First-principles data

Q: What does r²SCAN give for CoSi2 (cobalt disilicide) (Fm-3m, #225) (fluorite-type structure, in uniaxial strain normal to (110), lateral lattice held) (remark: not checked against measurements; approximate; only a few wavevectors were tested)?
A: The critical true stress σ_c (elastic instability occurs first) is 29.2 GPa and the engineering strain at which the crystal first becomes unstable in tension is 13.5 %.

Task: estimate the r²SCAN result for NiAl (nickel monoaluminide) (Pm-3m, #221) (under uniaxial compression along [100], all other stress components relaxed) (remark: not checked against measurements; approximate; only a few wavevectors were tested).
Answer: true stress at the onset of the first instability (soft phonon mode) 20.8 GPa and compressive strain (L_0 − L)/L_0 at the first loss of stability 10.0 %